Computed values

We ran N12 on HgCd3SeTe3 in R3m and found that its enthalpy of formation is -0.33 eV atom⁻¹.